Computed values

r2SCAN predicts that Hg₂BeCdTe₄ (I-42m, no. 121) has a crystallographic density Dx of 6.768 g cm⁻³, a mean nearest-neighbour distance of 2.610 Å, a lattice parameter a of 6.354 Å, a unit cell dimension c of 12.55 Å, a mean Hg–neighbor distance (4 nearest neighbors) of 2.835 Å and a mean Be–neighbor distance (4 nearest neighbors) of 2.471 Å.
r2SCAN gives BiSn₂InCu₄ (Pmm2, no. 25) a crystallographic density Dx of 8.813 g cm⁻³, a mean nearest-neighbour distance of 2.609 Å, a lattice parameter a of 4.198 Å, a lattice constant b of 5.053 Å, a unit cell dimension c of 7.243 Å and a mean Sn–neighbor distance (6 nearest neighbors) of 2.692 Å.
r2SCAN gives ordered CdSe₀.₂₅S₀.₇₅ (Amm2, no. 38) a crystallographic density Dx of 4.933 g cm⁻³, a mean nearest-neighbour distance of 2.560 Å, a lattice parameter a of 4.207 Å, a lattice constant b of 8.415 Å, a unit cell dimension c of 11.88 Å and a mean S–neighbor distance (4 nearest neighbors) of 2.557 Å.
r2SCAN predicts that Hf4Ti2SiGe3 (Amm2) has a crystallographic density Dx of 9.906 g cm⁻³, a mean nearest-neighbour distance of 2.625 Å, a lattice parameter a of 3.738 Å, a lattice constant b of 9.742 Å, a unit cell dimension c of 9.720 Å and a mean Si–neighbor distance (9 nearest neighbors) of 2.704 Å.
HSE06 gives Ga₆PSb₃As₂ (C2, no. 5) a crystallographic density Dx of 5.262 g cm⁻³, a mean nearest-neighbour distance of 2.495 Å, a lattice parameter a of 13.15 Å, a lattice constant b of 5.870 Å, a unit cell dimension c of 8.316 Å and an angle β between the conventional lattice vectors a and c of 108.6 degrees.
r2SCAN predicts that ordered CoZnSn₀.₅Si₀.₂₅Ge₀.₂₅ (Imm2, no. 44) has a crystallographic density Dx of 7.520 g cm⁻³, a mean nearest-neighbour distance of 2.406 Å, a lattice parameter a of 5.375 Å, a lattice constant b of 8.568 Å, a unit cell dimension c of 8.011 Å and a mean Si–neighbor distance (10 nearest neighbors) of 2.648 Å.
r2SCAN predicts that Cd4Hg4Se2TeS5 (Cm) has a crystallographic density Dx of 6.349 g cm⁻³, a mean nearest-neighbour distance of 2.592 Å, a lattice parameter a of 28.93 Å, a lattice constant b of 4.289 Å, a unit cell dimension c of 7.400 Å and an angle β between the conventional lattice vectors a and c of 104.8 degrees.
r2SCAN predicts that MoNiB (P4/nbm, no. 125) has a crystallographic density Dx of 8.768 g cm⁻³, a mean nearest-neighbour distance of 2.147 Å, a lattice parameter a of 5.274 Å, a unit cell dimension c of 9.013 Å and a mean Ni–neighbor distance (4 nearest neighbors) of 2.177 Å.
r2SCAN gives ordered Cd₀.₅Mg₀.₂₅Zn₀.₂₅S₀.₂₅Te₀.₇₅ (Cm, no. 8) a crystallographic density Dx of 4.957 g cm⁻³, a mean nearest-neighbour distance of 2.653 Å, a lattice parameter a of 30.03 Å, a lattice constant b of 4.405 Å, a unit cell dimension c of 7.637 Å and an angle β between the conventional lattice vectors a and c of 104.7 degrees.
HSE06 predicts that Sr3CaGe2S8 (C2) has a crystallographic density Dx of 3.074 g cm⁻³, a mean nearest-neighbour distance of 2.420 Å, a lattice parameter a of 7.754 Å, a lattice constant b of 12.46 Å, a unit cell dimension c of 8.758 Å and an angle β between the conventional lattice vectors a and c of 115.9 degrees.
r2SCAN gives Nb3GaN (Cmcm) a crystallographic density Dx of 8.294 g cm⁻³, a mean nearest-neighbour distance of 2.270 Å, a lattice parameter a of 3.300 Å, a lattice constant b of 10.56 Å, a unit cell dimension c of 8.327 Å and a mean Nb–neighbor distance (2 nearest neighbors) of 2.186 Å.
r2SCAN predicts that W₃TaB₄ (Cm, no. 8) has a crystallographic density Dx of 15.23 g cm⁻³, a mean nearest-neighbour distance of 2.100 Å, a lattice parameter a of 6.394 Å, a lattice constant b of 6.208 Å, a unit cell dimension c of 4.552 Å and an angle β between the conventional lattice vectors a and c of 110.6 degrees.
r2SCAN gives ordered Mg₀.₈Zn₀.₂S₀.₂Te₀.₆Se₀.₂ (P1, no. 1) a crystallographic density Dx of 3.797 g cm⁻³, a mean nearest-neighbour distance of 2.536 Å, a lattice parameter a of 6.132 Å, a lattice constant b of 7.440 Å, a unit cell dimension c of 7.544 Å and a mean Se–neighbor distance (4 nearest neighbors) of 2.567 Å.
PBEsol gives UZrS₂Se₂ (Pmn2₁, no. 31) a crystallographic density Dx of 7.811 g cm⁻³, a mean nearest-neighbour distance of 2.724 Å, a lattice parameter a of 3.923 Å, a lattice constant b of 7.231 Å, a unit cell dimension c of 8.264 Å and a mean U–neighbor distance (9 nearest neighbors) of 2.869 Å.
PBEsol predicts that HfGe2SiO8 (Immm) has a crystallographic density Dx of 6.750 g cm⁻³, a mean nearest-neighbour distance of 1.853 Å, a lattice parameter a of 5.872 Å, a lattice constant b of 6.237 Å, a unit cell dimension c of 6.446 Å and a mean Ge–neighbor distance (6 nearest neighbors) of 1.914 Å.
r2SCAN predicts that NiZn₂Li₃Na₃O₆ (P31m, no. 157) has a crystallographic density Dx of 3.896 g cm⁻³, a mean nearest-neighbour distance of 2.035 Å, a lattice parameter a of 5.683 Å, a unit cell dimension c of 5.719 Å, a mean Zn–neighbor distance (4 nearest neighbors) of 1.994 Å and a mean Ni–neighbor distance (4 nearest neighbors) of 1.986 Å.
r2SCAN gives MoHfO₅ (C2/c, no. 15) a crystallographic density Dx of 5.194 g cm⁻³, a mean nearest-neighbour distance of 1.826 Å, a lattice parameter a of 8.202 Å, a lattice constant b of 8.125 Å, a unit cell dimension c of 7.773 Å and an angle β between the conventional lattice vectors a and c of 119.0 degrees.
r2SCAN predicts that MgLi₃La₆Sr₂ (I4mm, no. 107) has a crystallographic density Dx of 4.088 g cm⁻³, a mean nearest-neighbour distance of 3.459 Å, a lattice parameter a of 5.593 Å, a unit cell dimension c of 27.37 Å, a mean Mg–neighbor distance (13 nearest neighbors) of 3.602 Å and a mean Li–neighbor distance (13 nearest neighbors) of 3.593 Å.
r2SCAN gives Mg2PtH4 (Fmmm) a crystallographic density Dx of 6.611 g cm⁻³, a mean nearest-neighbour distance of 1.833 Å and a mean Pt–neighbor distance (2 nearest neighbors) of 1.622 Å.
HSE06 predicts that Y4Ag4Se3STe4 (Pm) has a crystallographic density Dx of 6.044 g cm⁻³, a mean nearest-neighbour distance of 2.808 Å, a lattice parameter a of 7.973 Å, a lattice constant b of 4.591 Å, a unit cell dimension c of 12.05 Å and an angle β between the conventional lattice vectors a and c of 102.8 degrees.
r2SCAN predicts that In₄Au₃AgNb₄ (Imm2, no. 44) has a crystallographic density Dx of 11.27 g cm⁻³, a mean nearest-neighbour distance of 2.771 Å, a lattice parameter a of 4.662 Å, a lattice constant b of 11.96 Å, a unit cell dimension c of 8.085 Å and a mean Au–neighbor distance (11 nearest neighbors) of 2.960 Å.
HSE06 predicts that YMn3Ga4O12 (Im-3) (remark: not the ground state) has a crystallographic density Dx of 6.067 g cm⁻³, a mean nearest-neighbour distance of 1.952 Å, a lattice parameter a of 7.348 Å and a mean Ga–neighbor distance (6 nearest neighbors) of 1.967 Å.
HSE06 predicts that PbTaNbV2O11 (R3m) has a crystallographic density Dx of 5.125 g cm⁻³, a mean nearest-neighbour distance of 1.791 Å, a lattice parameter a of 5.555 Å, a unit cell dimension c of 27.60 Å, a mean Ta–neighbor distance (6 nearest neighbors) of 1.965 Å and a mean Nb–neighbor distance (6 nearest neighbors) of 1.990 Å.
r2SCAN gives Pt₂NiCo₈ (Cm, no. 8) a crystallographic density Dx of 11.86 g cm⁻³, a mean nearest-neighbour distance of 2.475 Å, a lattice parameter a of 8.035 Å, a lattice constant b of 3.632 Å, a unit cell dimension c of 9.160 Å and an angle β between the conventional lattice vectors a and c of 105.4 degrees.